formula	space group	functional	K_0 [GPa]
LiCaH3	Pm-3m, No. 221	SCAN	51
GaBN2	R3m, No. 160	PET-OMAD-S (machine-learned potential)	242